Crystal  Case  Theory  Remark  ⁴⁷Ti QCC [MHz]
monoclinic gallium(III) oxide  (Ti_{Ga} + F_{O}) complex, charge +1, spin 1/2, on the O site with 3 Ga at a mean 1.91 Å and the Ga site with 6 O at a mean 2.00 Å, about C1 symmetry, nucleus: Ti with 5 O at 1.95 to 2.14 Å and 1 F at 2.14 Å, part of the defect and with the most spin  PBEsol on HSE06 geometries  not checked against measurements  -26.5